We ran HSE06 on r2SCAN geometries on an O atom (bonded to 1 In and 2 Ga; 3.84 Å from the defect) at interstitial H (charge -1; as a hydroxyl; nearest metals Zn at 2.3 Å, In at 2.6 Å, Zn at 2.9 Å, In at 2.9 Å and Ga at 2.9 Å) in amorphous InGaZnO4 of low density (5.53 g/cm³) (remark: such values missed their lab check; a learned potential made the glass; metals trap two of the electrons, and in HSE06 such forms are almost never as stable as charge +1) and found that its ¹⁷O quadrupole coupling C_Q (eQV_zz/h) is 6.32 MHz.
When an O atom (bonded to 3 Ga; 2.22 Å from the defect) at an O vacancy holding two H (charge +2; as one H on metal and a hydroxyl; the missing O was bonded to 3 Ga; nearest metals Ga at 1.6 Å, Ga at 2.0 Å, Ga at 2.3 Å, Zn at 3.1 Å and Ga at 3.2 Å) in a-Ga-Zn-O (cation ratio Ga:Zn = 2:1) is calculated with r2SCAN (remark: such values missed their lab check; a learned potential made the glass), the ¹⁷O quadrupole coupling C_Q (eQV_zz/h) is 5.52 MHz and the EFG asymmetry parameter η is 0.54.
When an O atom (bonded to 2 Ga and 1 Zn; 3.03 Å from the defect) at an O vacancy holding one H (charge -1; as H on metal; the missing O was bonded to 3 Ga; nearest metals Ga at 1.8 Å, Ga at 1.9 Å, Ga at 2.3 Å, Zn at 3.1 Å and Zn at 3.2 Å) in a-Ga-Zn-O (cation ratio Ga:Zn = 1:1) is calculated with LAK on r2SCAN geometries (remark: such values missed their lab check; a learned potential made the glass; metals trap two of the electrons, and in HSE06 such forms are almost never as stable as charge +1), the ¹⁷O quadrupole coupling C_Q (eQV_zz/h) is 5.62 MHz.
We ran r2SCAN on an O atom (neighbours Ga at 1.85 Å (which has 4 O), Zn at 1.90 Å (4 O), Ga at 2.09 Å (5 O); 3.48 Å from the defect) at an O vacancy (charge +2; the missing O was bonded to 3 Ga; nearest metals Ga at 1.7 Å, Ga at 1.9 Å, Zn at 3.1 Å, Zn at 3.3 Å and Ga at 3.4 Å) in non-crystalline In–Ga–Zn oxide with [In]:[Ga]:[Zn] = 1:3:2 (remark: such values missed their lab check; a learned potential made the glass; includes a lasting rearrangement of the glass) and found that its ¹⁷O quadrupole coupling C_Q (eQV_zz/h) is 4.13 MHz and its EFG asymmetry parameter η is 0.23.
We ran r2SCAN on an O atom (bonded to 1 In, 2 Ga and 1 Zn; 3.03 Å from the defect) at interstitial H (charge +1; as a hydroxyl; nearest metals Zn at 2.5 Å, Zn at 2.5 Å, In at 2.5 Å, Ga at 2.8 Å and Ga at 2.8 Å) in non-crystalline In–Ga–Zn oxide with [In]:[Ga]:[Zn] = 4:2:3 (remark: such values missed their lab check; a learned potential made the glass) and found that its ¹⁷O quadrupole coupling C_Q (eQV_zz/h) is 2.75 MHz and its EFG asymmetry parameter η is 0.71.
We ran r2SCAN on an O atom (neighbours Ga at 1.88 Å (which has 4 O), Zn at 2.03 Å (3 O), Zn at 2.06 Å (4 O), Zn at 2.34 Å (5 O); 2.49 Å from the defect) at an O vacancy holding one H (charge +1; as H on metal; the missing O was bonded to 1 Ga and 3 Zn; nearest metals Zn at 1.7 Å, Zn at 1.9 Å, Zn at 2.2 Å, Ga at 2.9 Å and Zn at 2.9 Å) in amorphous In-Ga-Zn oxide (In:Ga:Zn = 1:3:6) (remark: such values missed their lab check; a learned potential made the glass) and found that its ¹⁷O quadrupole coupling C_Q (eQV_zz/h) is -4.37 MHz and its EFG asymmetry parameter η is 0.71.
When an O atom (bonded to 3 Ga; 2.61 Å from the defect) at an O vacancy holding two H (charge +2; as one H on metal and a hydroxyl; the missing O was bonded to 1 In and 2 Ga; nearest metals In at 2.0 Å, Ga at 2.2 Å, Ga at 2.2 Å, Ga at 3.2 Å and In at 3.3 Å) in a-In-Ga-O (cation ratio In:Ga = 1:1) is calculated with LAK on r2SCAN geometries (remark: such values missed their lab check; a learned potential made the glass; the structure isn't a minimum in HSE06), the ¹⁷O quadrupole coupling C_Q (eQV_zz/h) is 5.43 MHz.
When an O atom (bonded to 1 Ga and 2 Zn; 3.76 Å from the defect) at interstitial H (charge -1; as a hydroxyl; nearest metals Zn at 2.2 Å, Ga at 2.3 Å, Zn at 2.5 Å, Zn at 2.6 Å and Zn at 2.7 Å) in a-Ga-Zn-O (cation ratio Ga:Zn = 1:5) is calculated with HSE06 on r2SCAN geometries (remark: such values missed their lab check; a learned potential made the glass; metals trap two of the electrons, and in HSE06 such forms are almost never as stable as charge +1; includes a lasting rearrangement of the glass), the ¹⁷O quadrupole coupling C_Q (eQV_zz/h) is 2.60 MHz.
We ran LAK on r2SCAN geometries on an O atom (bonded to 2 In and 2 Ga at 1.88 to 2.41 Å) in amorphous In-Ga-Zn oxide (In:Ga:Zn = 1:2:1) (defect-free, quenched sample 2) (remark: such values missed their lab check; a learned potential made the glass) and found that its ¹⁷O quadrupole coupling C_Q (eQV_zz/h) is 3.36 MHz.
When an O atom (bonded to 3 In and 1 Zn; 3.77 Å from the defect) at an O vacancy holding two H (charge +2; as one H on metal and a hydroxyl; the missing O was bonded to 3 In; nearest metals In at 2.0 Å, In at 2.3 Å, In at 2.6 Å, In at 2.9 Å and In at 3.3 Å) in non-crystalline In–Ga–Zn oxide with [In]:[Ga]:[Zn] = 5:1:6 is calculated with HSE06 on r2SCAN geometries (remark: such values missed their lab check; a learned potential made the glass; the sign means little, as η is near 1), the ¹⁷O quadrupole coupling C_Q (eQV_zz/h) is -2.08 MHz.
When an O atom (bonded to 1 In, 1 Ga and 1 Zn; 2.91 Å from the defect) at interstitial H (charge -1; as a hydroxyl; nearest metals Zn at 2.6 Å, Zn at 2.6 Å, Ga at 2.6 Å, Ga at 2.6 Å and In at 2.9 Å) in non-crystalline In–Ga–Zn oxide with [In]:[Ga]:[Zn] = 1:1:2 is calculated with HSE06 on r2SCAN geometries (remark: such values missed their lab check; a learned potential made the glass; metals trap two of the electrons, and in HSE06 such forms are almost never as stable as charge +1; includes a lasting rearrangement of the glass), the ¹⁷O quadrupole coupling C_Q (eQV_zz/h) is 4.78 MHz.
When an O atom (bonded to 3 In and 1 Zn at 2.10 to 2.27 Å) in non-crystalline In–Ga–Zn oxide with [In]:[Ga]:[Zn] = 3:1:1 (pristine structure from quench run 3) is calculated with r2SCAN (remark: such values missed their lab check; a learned potential made the glass), the ¹⁷O quadrupole coupling C_Q (eQV_zz/h) is -2.60 MHz and the EFG asymmetry parameter η is 0.52.
We ran r2SCAN on an O atom (bonded to 3 Ga; 2.68 Å from the defect) at interstitial H (charge -1; as a hydroxyl; nearest metals Ga at 2.5 Å, Ga at 2.5 Å, Ga at 2.6 Å, Ga at 2.7 Å and Ga at 2.7 Å) in Ga2O3 (amorphous) (remark: such values missed their lab check; a learned potential made the glass; metals trap two of the electrons, and in HSE06 such forms are almost never as stable as charge +1; includes a lasting rearrangement of the glass) and found that its ¹⁷O quadrupole coupling C_Q (eQV_zz/h) is 5.47 MHz and its EFG asymmetry parameter η is 0.56.
We ran r2SCAN on an O atom (bonded to 1 Ga and 2 Zn; 2.37 Å from the defect) at interstitial H (charge -1; as H on metal; nearest metals In at 1.7 Å, Zn at 2.3 Å, Ga at 3.0 Å, In at 3.4 Å and In at 3.4 Å) in non-crystalline In–Ga–Zn oxide with [In]:[Ga]:[Zn] = 2:1:1 (remark: such values missed their lab check; a learned potential made the glass; usually not the lowest form at this charge) and found that its ¹⁷O quadrupole coupling C_Q (eQV_zz/h) is 6.33 MHz and its EFG asymmetry parameter η is 0.27.
When an O atom (bonded to 4 In; 3.15 Å from the defect) at an O vacancy (charge 0; the missing O was bonded to 2 In, 1 Ga and 1 Zn; nearest metals Ga at 1.3 Å, In at 2.0 Å, In at 2.4 Å, Zn at 2.5 Å and In at 3.5 Å) in amorphous In-Ga-Zn oxide (In:Ga:Zn = 4:1:1) is calculated with HSE06 on r2SCAN geometries (remark: such values missed their lab check; a learned potential made the glass), the ¹⁷O quadrupole coupling C_Q (eQV_zz/h) is -2.51 MHz.
We ran LAK on r2SCAN geometries on an O atom (bonded to 3 In and 1 Zn at 2.03 to 2.38 Å) in a-In-Zn-O (cation ratio In:Zn = 1:1) (pristine structure from quench run 3) (remark: such values missed their lab check; a learned potential made the glass) and found that its ¹⁷O quadrupole coupling C_Q (eQV_zz/h) is 2.08 MHz.
When an O atom (bonded to 2 In and 2 Zn; 3.46 Å from the defect) at an O vacancy (charge 0; the missing O was bonded to 2 In and 2 Zn; nearest metals Zn at 1.7 Å, Zn at 1.8 Å, In at 2.4 Å, In at 2.7 Å and Zn at 2.7 Å) in non-crystalline In–Ga–Zn oxide with [In]:[Ga]:[Zn] = 5:1:3 is calculated with LAK on r2SCAN geometries (remark: such values missed their lab check; a learned potential made the glass; the sign means little, as η is near 1), the ¹⁷O quadrupole coupling C_Q (eQV_zz/h) is -1.35 MHz.
We ran HSE06 on r2SCAN geometries on an O atom (bonded to 3 In and 1 Zn at 2.06 to 2.19 Å) in non-crystalline In–Ga–Zn oxide with [In]:[Ga]:[Zn] = 2:2:1 (pristine structure from quench run 5) (remark: such values missed their lab check; a learned potential made the glass; the sign means little, as η is near 1) and found that its ¹⁷O quadrupole coupling C_Q (eQV_zz/h) is -2.79 MHz.
When an O atom (bonded to 1 In, 2 Ga and 1 Zn; 2.97 Å from the defect) at an O vacancy (charge +2; the missing O was bonded to 1 In and 3 Zn; nearest metals In at 1.6 Å, Zn at 2.5 Å, Zn at 2.5 Å, Zn at 2.7 Å and Ga at 3.0 Å) in amorphous In-Ga-Zn oxide (In:Ga:Zn = 1:1:4) is calculated with HSE06 on r2SCAN geometries (remark: such values missed their lab check; a learned potential made the glass; the sign means little, as η is near 1), the ¹⁷O quadrupole coupling C_Q (eQV_zz/h) is -2.43 MHz.
We ran LAK on r2SCAN geometries on an O atom (bonded to 2 In and 1 Ga at 1.92 to 2.23 Å) in non-crystalline In–Ga–Zn oxide with [In]:[Ga]:[Zn] = 10:1:1 (pristine structure from quench run 3) (remark: such values missed their lab check; a learned potential made the glass) and found that its ¹⁷O quadrupole coupling C_Q (eQV_zz/h) is 4.84 MHz.
When an O atom (bonded to 4 In; 3.13 Å from the defect) at an O vacancy holding two H (charge +2; as one H on metal and a hydroxyl; the missing O was bonded to 4 In; nearest metals In at 2.1 Å, In at 2.2 Å, In at 2.3 Å, In at 2.6 Å and In at 3.6 Å) in a-In-Ga-O (cation ratio In:Ga = 2:1) is calculated with LAK on r2SCAN geometries (remark: such values missed their lab check; a learned potential made the glass), the ¹⁷O quadrupole coupling C_Q (eQV_zz/h) is 2.34 MHz.
When an O atom (bonded to 1 In and 3 Zn; 2.47 Å from the defect) at an O vacancy (charge +2; the missing O was bonded to 1 In, 1 Ga and 2 Zn; nearest metals Zn at 2.1 Å, Zn at 2.2 Å, In at 2.4 Å, Ga at 2.5 Å and In at 3.0 Å) in non-crystalline In–Ga–Zn oxide with [In]:[Ga]:[Zn] = 2:1:3 is calculated with HSE06 on r2SCAN geometries (remark: such values missed their lab check; a learned potential made the glass), the ¹⁷O quadrupole coupling C_Q (eQV_zz/h) is 1.30 MHz.
When an O atom (bonded to 2 In, 1 Ga and 1 Zn; 3.13 Å from the defect) at an O vacancy (charge 0; the missing O was bonded to 1 In, 2 Ga and 1 Zn; nearest metals In at 1.7 Å, Ga at 2.0 Å, Zn at 2.1 Å, Ga at 2.2 Å and In at 3.7 Å) in amorphous In-Ga-Zn oxide (In:Ga:Zn = 3:1:2) is calculated with HSE06 on r2SCAN geometries (remark: such values missed their lab check; a learned potential made the glass; it may ionize in a larger cell), the ¹⁷O quadrupole coupling C_Q (eQV_zz/h) is -2.03 MHz.
When an O atom (bonded to 2 In and 2 Zn; 3.18 Å from the defect) at interstitial H (charge -1; as H on metal; nearest metals In at 1.8 Å, Ga at 1.8 Å, Zn at 2.8 Å, Ga at 3.0 Å and In at 3.1 Å) in amorphous In-Ga-Zn oxide (In:Ga:Zn = 2:3:1) is calculated with r2SCAN (remark: such values missed their lab check; a learned potential made the glass; usually not the lowest form at this charge), the ¹⁷O quadrupole coupling C_Q (eQV_zz/h) is 2.55 MHz and the EFG asymmetry parameter η is 0.69.